DFT results

Crystal	Space group	Theory	m*_DOS,e (n side) [m₀]	Calculated minimum direct gap minus fundamental gap [eV]
K2SnO2	#2	HSE06 with spin-orbit coupling	0.92	0.00
RbCuO	#139	HSE06 with spin-orbit coupling	0.72	0.00
ordered MgSe0.5S0.5	#115	HSE06 with spin-orbit coupling	0.26	0.00
ordered MgSn0.5Ge0.5N2	#31	HSE06 with spin-orbit coupling	0.24	0.00
rutile-type SiO2	-	HSE06 with spin-orbit coupling	0.46	0.00
olivine-type LiInGeO4	-	HSE06 with spin-orbit coupling	0.36	0.00
Ca2SnO4	#55	HSE06 with spin-orbit coupling	0.40	0.07
chalcopyrite MgSiP2	-	HSE06 with spin-orbit coupling	0.39	0.00